compound; case; functional; remark; result
methylated a-SiO2 (SiOCH model) with 2.8 Si-CH3 and 1.4 OH per nm²; "reaction O-H* + Ru(tmm)(CO)3 → O-Ru(CO)3(tmm·H)* (Ru(tmm)(CO)3 = tricarbonyl(trimethylenemethane)ruthenium) at a full inhibitor layer of (tert-butyl)(dimethylamino)dimethylsilane (bound by SiMe2(tBu)(NMe2) + H* → SiC6H15* + C2H7N; 0.7 per nm²), 1.45 nm² periodic slab model"; HSE06-D3(BJ)//r2SCAN+rVV10; "not checked against measurements; one patch of a glass that a learned potential made; the slab may have a lower form"; "ETS relative to the separated reactants 1.25 eV; Ea from the adsorbed state 1.89 eV; change in transition-state energy on inhibition, inhibited minus uninhibited, most favourable site on each surface 0.81 eV; adsorbed-product state energy with respect to the isolated reactants 0.30 eV"
OH-covered m-HfO2(-111) (terminal hydroxyls: 2.3 nm⁻², bridging hydroxyls: 2.3 nm⁻²); reaction O-H* + Ru(EtCp)2 → O-Ru(EtCp)* + EtCpH (Ru(EtCp)2 = bis(ethylcyclopentadienyl)ruthenium), lateral cell area 1.31 nm², under 10 Pa of gas; transition-state theory on HSE06-D3(BJ)//r2SCAN+rVV10; r2SCAN+rVV10 missed its lab check on sticking probabilities; "Arrhenius activation energy of the reaction from the adsorbed state at 250 °C 2.12 eV; log10(k/s⁻¹) from the adsorbed state at 250 °C -7.7; log10 of the rate constant of the reverse reaction in s⁻¹ at 250 °C 9.3; base-10 logarithm of the reactive sticking coefficient, 250 °C -14.9"
native oxide of molybdenum, modeled as amorphous MoO3 with 4.1 OH per nm²; "bis(ethylcyclopentadienyl)ruthenium adsorbed on a full inhibitor layer of aniline (bound by aniline + OH* → C6H6N* + H2O; 2.7 per nm²), 1.46 nm² periodic slab model"; transition-state theory on rev-vdW-DF2//r2SCAN+rVV10; "not checked against measurements; one patch of a glass that a learned potential made; with estimated vibrations"; "Arrhenius activation energy for molecular desorption (250 °C) 0.71 eV; lg(k_des/s⁻¹), molecular desorption, T = 150 °C 9.7; lg(k_des/s⁻¹), molecular desorption, T = 250 °C 11.4; lg(k_des/s⁻¹), molecular desorption, T = 350 °C 12.5"
amorphous Si3N4 with 4.3 NH2 and 4.3 NH per nm²; "bis(ethylcyclopentadienyl)ruthenium adsorbed on a full inhibitor layer of 1,2-ethanedithiol (bound by ethanedithiol + NH2* → C2H5S2* + NH3; 3.4 per nm²), less one molecule per cell,, 1.16 nm² cell"; transition-state theory on optB88-vdW//r2SCAN+rVV10; "not checked against measurements; one patch of a glass that a learned potential made; the reference layer relaxed to a lower form; the slab has a lower form; with estimated vibrations"; "Arrhenius activation energy for molecular desorption (250 °C) 0.99 eV; lg(k_des/s⁻¹), molecular desorption, T = 150 °C 6.4; lg(k_des/s⁻¹), molecular desorption, T = 250 °C 8.7; lg(k_des/s⁻¹), molecular desorption, T = 350 °C 10.2"
bare TiN(100) surface; "Si2Cl6 adsorbed on a full inhibitor layer of aniline (bound by aniline → C6H6N* + ½ H2; 4.5 per nm²), less one molecule per cell,, 1.78 nm² periodic slab model"; optB88-vdW//r2SCAN+rVV10; "not checked against measurements; it binds more strongly between the inhibitors"; energy change on adsorption of the intact molecule (negative if bound) -0.73 eV
W(110) surface covered by half a monolayer of oxygen on triply coordinated sites in a (2×1) pattern; "reaction [C4H9S]* + Hf(NMe2)4 → NMe2* + [C4H9S]Hf(NMe2)3 (Hf(NMe2)4 = tetrakis(dimethylamido)hafnium) at a full inhibitor layer of butanethiol (bound by BuSH → C4H9S* + ½ H2; 5.3 per nm²), less one molecule per cell,, lateral cell area 1.70 nm², under 10 Pa of gas"; transition-state theory on optB88-vdW//r2SCAN+rVV10; "not checked against measurements; from a constrained structure, not a true saddle; the final products' energy is unknown; the reference layer relaxed to a lower form; with estimated vibrations"; "log10(net TOF / s⁻¹) at 150 °C, without competing reactions -37.6; log10(net TOF / s⁻¹) at 250 °C, without competing reactions -31.8; log10(net TOF / s⁻¹) at 350 °C, without competing reactions -27.8"
bare copper(100); "tricarbonyl(trimethylenemethane)ruthenium adsorbed on a full inhibitor layer of (dimethylamino)trimethylsilane (bound by SiMe3(NMe2) → SiC5H14N* + ½ H2; 2.0 per nm²), lateral cell area 1.01 nm², under 10 Pa of gas"; transition-state theory on optB88-vdW//r2SCAN+rVV10; "not checked against measurements; with estimated vibrations"; log10(θ) at adsorption-desorption equilibrium for the intact molecule, 250 °C, reactions ignored -7.3
bare ruthenium(0001); "bis(cyclopentadienyl)nickel adsorbed on a full inhibitor layer of (dimethylamino)trimethylsilane (bound by SiMe3(NMe2) → SiC5H14N* + ½ H2; 1.9 per nm²), less one molecule per cell,, 1.57 nm² periodic slab model"; r2SCAN+rVV10; -; "closest C···Ru contact, C of the molecule to Ru of the surface 2.16 angstrom; closest Ni···Ru contact, Ni of the molecule to Ru of the surface 2.38 angstrom; precursor Ni height above the top non-hydrogen atom of the undisturbed layer -2.7 angstrom; total Bader charge of the adsorbed molecule -0.98 e"
hydroxylated monoclinic ZrO2(-111), with 4.5 bridging OH per nm², carrying the product of O-H* + MoO2(acac)2 → O-MoO2(acac)* + Hacac; H2 adsorbed, 1.33 nm² periodic slab model; optB88-vdW//r2SCAN+rVV10; not checked against measurements; energy change on adsorption of the intact molecule (negative if bound) -0.17 eV
a-Si2N2O (NH2: 1.7 nm⁻², OH: 3.4 nm⁻², NH: 3.4 nm⁻²); MoCl5 adsorbed, 1.18 nm² periodic slab model; r2SCAN+rVV10; "includes a surface proton's move; one patch of a glass that a learned potential made; the slab has a lower form"; harmonic ΔS of adsorption at 250 °C and 1 bar -205 J/(mol K)
Si(100)-(2×1), with one H on each dimer atom, carrying the product of Si-H* + MoO2Cl2 → Si-MoO2Cl* + HCl (with one of its O inserted into a bond of the surface); reaction MoOCl(μ-O)* + H2 → MoHCl(OH)(μ-O)*, lateral cell area 1.18 nm², under 10 Pa of gas; transition-state theory on HSE06-D3(BJ)//r2SCAN+rVV10; "not checked against measurements; a barrierless path may exist; a spin crossing wasn't calculated; a structure isn't fully relaxed; its electronic state is in doubt; the path runs on past a lower product; the path was followed in a higher electronic state; the precursor's own reaction is doubtful; the product can fall back, so it assumes a further step that takes 1 s"; "log10(net TOF / s⁻¹) at 150 °C, without competing reactions -7.5; log10(net TOF / s⁻¹) at 250 °C, without competing reactions -7.2; log10(net TOF / s⁻¹) at 350 °C, without competing reactions -7.6; log10(net TOF / s⁻¹) at 450 °C, without competing reactions -7.9"
bare cobalt(0001); "reaction Hf(NEtMe)4 → C12H31HfN4* + H* (by C-H scission; Hf(NEtMe)4 = tetrakis(ethylmethylamido)hafnium), lateral cell area 1.47 nm², under 10 Pa of gas"; transition-state theory on optB88-vdW//r2SCAN+rVV10; "r2SCAN+rVV10 missed its lab check on sticking probabilities; assumes that the H is carried off; with estimated vibrations"; "log10(net TOF / s⁻¹) at 150 °C, without competing reactions 4.1; log10(net TOF / s⁻¹) at 250 °C, without competing reactions 4.1; log10(net TOF / s⁻¹) at 350 °C, without competing reactions 4.0; log10(net TOF / s⁻¹) at 450 °C, without competing reactions 4.0"
bare molybdenum(110); "reaction MoCp2H2 → MoH(C5H5)2* + H* (MoCp2H2 = bis(cyclopentadienyl)dihydridomolybdenum) at a full inhibitor layer of acetic acid (bound by AcOH → C2H3O* + O* + ½ H2; 3.9 per nm²), lateral cell area 1.54 nm², under 10 Pa of gas"; transition-state theory on r2SCAN+rVV10; "not checked against measurements; a higher saddle may lie on the way; a spectator ligand has slipped on or left its metal; with estimated vibrations"; "Arrhenius activation energy of the reaction from the adsorbed state at 250 °C 0.53 eV; log10 of the prefactor of the reaction from the adsorbed state in s⁻¹ at 250 °C 11.6; log10(k/s⁻¹) from the adsorbed state at 250 °C 6.5"
Si0.5Ge0.5(100) with Si-OH and Ge-H on every dimer, zigzagging between the two sides of the row; MoOCl4 adsorbed, 1.22 nm² periodic slab model; r2SCAN+rVV10; "an electron probably moves on adsorption; one random arrangement of the alloy"; "change in the cell's dipole moment on adsorption (positive if its positive end points outward) -1.32 e Å; ZPE correction to the adsorption energy 0.01 eV; harmonic ΔS of adsorption at 250 °C and 1 bar -165 J/(mol K)"
non-crystalline Al2O3 with 7.2 surface OH groups per square nanometer; "reaction [C8H17O3P]H* + MoO2Cl2 → [C8H17O3P]MoO2Cl* + HCl at a full inhibitor layer of octylphosphonic acid (bound by OctPO3H2 → OctPO3H2*; 4.5 per nm²), less one molecule per cell,, lateral cell area 1.11 nm², under 10 Pa of gas"; transition-state theory on r2SCAN+rVV10; "not checked against measurements; from a constrained structure, not a true saddle; one patch of a glass that a learned potential made; the products lie above the transition state; the reference layer relaxed to a lower form; the slab has a lower form; with estimated vibrations"; "Arrhenius activation energy of the reaction from the adsorbed state at 400 °C 0.51 eV; log10 of the prefactor of the reaction from the adsorbed state in s⁻¹ at 400 °C 13.2; log10(k/s⁻¹) from the adsorbed state at 400 °C 9.4; base-10 logarithm of the reactive sticking coefficient, 400 °C -3.0"
hydroxylated w-ZnO(0001) with 5.6 bridging OH nm⁻²; "reaction MoCl5 → MoCl4* + Cl* at a full inhibitor layer of aniline (bound by aniline + OH* → C6H6N* + H2O; 4.9 per nm²), less one molecule per cell,, 1.44 nm² periodic slab model"; rev-vdW-DF2//r2SCAN+rVV10; "not checked against measurements; in the adsorbed product the ligand only bridges to the surface; other bonds change too; the inhibitors move aside, over an unknown barrier; the polar slab has an unscreened field"; adsorbed-product state energy with respect to the isolated reactants -0.68 eV